{"compound": "AcCuTeO₆", "space_group": "#149", "system": "under +1.2% shear between [112̄0] and [0001]", "method": "MACE-MPA-0 (machine-learned potential)", "remark": "without LO-TO splitting", "ω_max(Γ) [cm⁻¹]": 646}
{"compound": "TiPt₂Cu", "space_group": "#139", "method": "SevenNet-0 (machine-learned potential)", "lowest zone-center optical phonon frequency (negative if imaginary) [cm⁻¹]": 71.91}
{"compound": "NaAlSiSe₄", "space_group": "#82", "method": "PBEsol", "average volume per atom [Å3/atom]": 25.5}
{"compound": "Sc₂ZnAl", "space_group": "#225", "method": "r2SCAN", "electron-phonon coupling constant λ": 0.204, "electron MFP at 300 K [nm]": 8.052}